Simulation summary

With r²SCAN+rVV10, we obtain for the band of the bend of OH bonded to Si (mixed with the Si-O stretch of OH bonded to Si; the lower in wavenumber of 2 such; one mode per cell) at the reacting site before the step O-H* + O-SiH3* → (O)2SiH2* + H2 (earlier: SiH3(NiPr2) binds at O-H and loses NiPr2 as HNiPr2) on amorphous SiO₂ with 4.1 OH/nm² (1.5 nm² surface cell) (remark: not checked against measurements; one small patch, and a learned potential made the glass) an IR intensity per cell with the field normal to the surface of 160 km/mol.
Calculations on the band of the umbrella of CH3 bonded to N (mixed with the antisymmetric deformation of CH3 bonded to N; one mode per cell) at the reacting site after the step SiMe3(NMe2) → SiMe3* + NMe2* on Si₃N₄(0001) (β phase, clean surface) (1.5 nm² surface cell) with PBEsol (remark: not checked against measurements; the product may have lower forms; rough, from few k-points) yield an infrared intensity per cell, sum of the two in-plane polarizations of 1.1 km/mol.
Calculations on the band of the bend of GeH bonded to three Si (2 modes per cell) at the reacting site before the step Cl* + H* → HCl(g) (at an adatom and the nearest rest atom (Si-Cl and Ge-H)) on otherwise clean Si(111)-2×2 with adatoms (1.5 nm² surface cell) with r²SCAN+rVV10 (remark: not checked against measurements) yield an IR intensity per cell with the field normal to the surface of 0.0 km/mol.
With PBEsol, we obtain for the band of the C-C stretch of CH3 bonded to C (mixed with the rock of CH3 bonded to C; the higher in wavenumber of 2 such; one mode per cell) at the reacting site before the step O-AlMe(OiPr)* + H2O → O-Al(OH)(OiPr)* + CH4 (earlier: AlMe2(OiPr) monomer binds at O-H and loses Me as CH4) on amorphous InGaZnO4 with 6.9 OH per nm² (1.2 nm² cell) (remark: not checked against measurements; one small patch, and a learned potential made the glass; rough, from few k-points) an infrared intensity per cell, sum of the two in-plane polarizations of 8.5 km/mol.
With PBEsol, we obtain for the band of the Si-O stretch of O bonded to two Al and Si (one mode per cell) at the reacting site after the step O-H* + Si(nPr)Cl3 → O-Si(nPr)Cl2* + HCl on hydroxylated α-Al2O3(0001), with 15.3 bridging OH per nm² (1.4 nm² cell) (remark: not checked against measurements; the product may have lower forms; rough, from few k-points) an infrared intensity per cell, sum of the two in-plane polarizations of 37 km/mol.